DFT results

r2SCAN gives Cu1 K1 Nd2 S4 [Cmcm, orthorhombic] a maximum phonon frequency of 327 1/cm, an ω_LO,max at Γ of 326 1/cm, a mean vibrational frequency of 167 1/cm, a T_D derived from the average phonon frequency of 320 K, a largest phonon band gap of 27 1/cm and a ZPVE of 31.0 meV per atom.

r2SCAN+rVV10 gives Bi2 Cs2 Pd1 [Cmcm, orthorhombic] a maximum phonon frequency of 194 1/cm, a mean vibrational frequency of 70 1/cm, a T_D derived from the average phonon frequency of 135 K, a largest phonon band gap of 37 1/cm, a ZPVE of 13.1 meV per atom and a specific heat at constant volume at 298 K of 0.156 kJ/(kg K).

r2SCAN predicts that cation-ordered rock-salt Li3NbO4 has a maximum phonon frequency of 835 1/cm, an ω_LO,max at Γ of 830 1/cm, a mean vibrational frequency of 381 1/cm, a T_D derived from the average phonon frequency of 731 K, a largest phonon band gap of 66 1/cm and a ZPVE of 70.9 meV per atom.

r2SCAN+rVV10 predicts that Ba(OH)I·4H2O [P-1, triclinic] has a maximum phonon frequency of 3699 1/cm, an ω_LO,max at Γ of 3699 1/cm, a mean vibrational frequency of 1044 1/cm, a T_D derived from the average phonon frequency of 2004 K, a largest phonon band gap of 968 1/cm and a ZPVE of 194.2 meV per atom.

r2SCAN+rVV10 predicts that B1 S2 [P2_1/c, monoclinic] has a maximum phonon frequency of 1017 1/cm, an ω_LO,max at Γ of 1017 1/cm, a mean vibrational frequency of 406 1/cm, a T_D derived from the average phonon frequency of 779 K, a largest phonon band gap of 323 1/cm and a ZPVE of 75.5 meV per atom.

r2SCAN predicts that La1 O12 Y7 [C2/c, monoclinic] has a maximum phonon frequency of 614 1/cm, an ω_LO,max at Γ of 614 1/cm, a mean vibrational frequency of 311 1/cm, a T_D derived from the average phonon frequency of 596 K, a largest phonon band gap of 24 1/cm and a ZPVE of 57.8 meV per atom.

r2SCAN predicts that EuPtGe3 [I4mm] has a maximum phonon frequency of 252 1/cm, a mean vibrational frequency of 131 1/cm, a T_D derived from the average phonon frequency of 251 K, a largest phonon band gap of 0 1/cm, a ZPVE of 24.4 meV per atom and a specific heat at constant volume at 298 K of 0.212 kJ/(kg K).

r2SCAN+U predicts that Y2MoO5 [Pnma] has a maximum phonon frequency of 679 1/cm, an ω_LO,max at Γ of 679 1/cm, a mean vibrational frequency of 351 1/cm, a T_D derived from the average phonon frequency of 674 K, a largest phonon band gap of 0 1/cm and a ZPVE of 65.3 meV per atom.